Simulation summary

Task: estimate the PW6B95-D3(BJ)//ωB97X-D3(BJ) result for gas-phase silyl group transfer between Ti(CH3)Cl3 and SiHCl3 producing Ti(SiCl3)Cl3 and CH4 (remark: not checked against measurements).
Answer: heat of reaction ΔH at 298 K -10.5 kJ mol⁻¹

Q: What does ωB97M-V//ωB97X-D3(BJ) give for the homogeneous gas-phase protolytic reaction between TiCl2F2 and HF producing TiClF3 and HCl (remark: this method missed its lab check on transition metals' reaction enthalpies)?
A: The heat of reaction ΔH at 298 K is -30.7 kJ mol⁻¹, the ΔG_r at 1 bar and 100 °C is -30.1 kJ mol⁻¹, the ΔG_r at 1 bar and 200 °C is -30.0 kJ mol⁻¹, the ΔG_r at 1 bar and 300 °C is -29.9 kJ mol⁻¹ and the ΔG_r at 1 bar and 400 °C is -29.8 kJ mol⁻¹.

Q: What does ωB97M-V//ωB97X-D3(BJ) give for the gas-phase oxidative addition Ir(hfac)(CO) + SiH2Cl2 → IrH(SiHCl2)(hfac)(CO) (hfac: hexafluoroacetylacetonate) (remark: this method missed its lab check on transition metals' reaction enthalpies)?
A: The heat of reaction ΔH at 298 K is -268.8 kJ mol⁻¹, the ΔG_r at 1 bar and 100 °C is -203.5 kJ mol⁻¹, the ΔG_r at 1 bar and 200 °C is -185.0 kJ mol⁻¹, the ΔG_r at 1 bar and 300 °C is -166.6 kJ mol⁻¹ and the ΔG_r at 1 bar and 400 °C is -148.2 kJ mol⁻¹.

Q: What does PBE0-D3(BJ)//ωB97X-D3(BJ) give for the gas-phase ligand-exchange reaction WBr5 + SiH2Cl2 → WHBr4 + SiHBrCl2 (remark: not checked against measurements; strong spin-orbit coupling is left out)?
A: The heat of reaction ΔH at 298 K is -11.0 kJ mol⁻¹.

Q: What does PBE0-D3(BJ)//ωB97X-D3(BJ) give for the gas-phase ligand exchange Rh(hfac)(CO)2 + SiH2Cl2 → RhH(CO)2 + SiHCl2OC(CF3)(CHC(CF3)(O)) (hfac: hexafluoroacetylacetonate) (remark: not checked against measurements)?
A: The heat of reaction ΔH at 298 K is 104.5 kJ mol⁻¹.

Q: What does CCSD(T)//ωB97X-D3(BJ) give for the gas-phase protolysis InF3 + H2O2 → In(OOH)F2 + HF?
A: The heat of reaction ΔH at 298 K is 12.0 kJ mol⁻¹.

Task: estimate the ωB97M-V//ωB97X-D3(BJ) result for the gas-phase protolysis TaH3Cp2 + CH3OH → TaH3(CH3O)Cp + CpH (remark: this method missed its lab check on transition metals' reaction enthalpies).
Answer: heat of reaction ΔH at 298 K 74.3 kJ mol⁻¹, ΔG_r at 1 bar and 100 °C 58.7 kJ mol⁻¹, ΔG_r at 1 bar and 200 °C 55.0 kJ mol⁻¹, ΔG_r at 1 bar and 300 °C 51.5 kJ mol⁻¹ and ΔG_r at 1 bar and 400 °C 48.0 kJ mol⁻¹

Task: estimate the PBE0-D3(BJ)//ωB97X-D3(BJ) result for the gas-phase protolysis SiH3N(CH3)2 + (CH3)2NNH2 → SiH2(N(CH3)2)(NHN(CH3)2) + H2.
Answer: heat of reaction ΔH at 298 K -57.9 kJ mol⁻¹

Q: What does PW6B95-D3(BJ)//ωB97X-D3(BJ) give for the homogeneous gas-phase protolytic reaction between SiF(CH3)3 and HF producing SiF2(CH3)2 and CH4?
A: The heat of reaction ΔH at 298 K is -160.1 kJ mol⁻¹.

Q: What does r2SCAN-D4//ωB97X-D3(BJ) give for the abstraction reaction HfF4 + SiCl3 → HfF3 + SiCl3F in the gas phase (remark: the same calculation in ωB97M-V missed its lab check on transition metals' reaction enthalpies; strong spin-orbit coupling is left out)?
A: The heat of reaction ΔH at 298 K is 27.7 kJ mol⁻¹.

Q: What does rev-vdW-DF2//PBE0-D3(BJ) give for the gas-phase reaction CH2CCHCHCHCCH → CHCCHCCHCCH + H2 (remark: not checked against measurements)?
A: The ΔH_rxn at 298 K is 202.7 kJ mol⁻¹.

Q: What does PW6B95-D3(BJ)//ωB97X-D3(BJ) give for the homogeneous gas-phase protolytic reaction between WBr5 and HCl producing WBr4Cl and HBr (remark: the same calculation in ωB97M-V missed its lab check on transition metals' reaction enthalpies; strong spin-orbit coupling is left out)?
A: The heat of reaction ΔH at 298 K is 2.1 kJ mol⁻¹.

Q: What does r2SCAN-D4//ωB97X-D3(BJ) give for the oxidative addition (OA) reaction between gaseous Ru(dmbd)(CO)2 and HF that produces gaseous RuH(dmbd)F(CO)2 (dmbd: 2,3-dimethylbutadiene) (remark: the same calculation in ωB97M-V missed its lab check on transition metals' reaction enthalpies)?
A: The heat of reaction ΔH at 298 K is -47.8 kJ mol⁻¹.

Task: estimate the r2SCAN-D4//ωB97X-D3(BJ) result for the gas-phase ligand-exchange reaction Sc(CH3)Br2 + Al(CH3)3 → Sc(CH3)2Br + Al(CH3)2Br (remark: not checked against measurements).
Answer: heat of reaction ΔH at 298 K 60.4 kJ mol⁻¹

Task: estimate the CCSD(T)//ωB97X-D3(BJ) result for the gas-phase ligand exchange Pt(CH2CHCH2)2 + Si2H6 → PtH(CH2CHCH2) + CH2CHCH2SiH2SiH3 (remark: not checked against measurements).
Answer: heat of reaction ΔH at 298 K 115.0 kJ mol⁻¹

Task: estimate the r2SCAN-D4//ωB97X-D3(BJ) result for the homogeneous gas reaction of Rh(CH2CHCH2)(CO)2 with N2O yielding RhO(CH2CHCH2)(CO)2 and N2 by transfer of an oxygen atom (remark: the same calculation in ωB97M-V missed its lab check on transition metals' reaction enthalpies; a species has a lower, rearranged form).
Answer: heat of reaction ΔH at 298 K 48.2 kJ mol⁻¹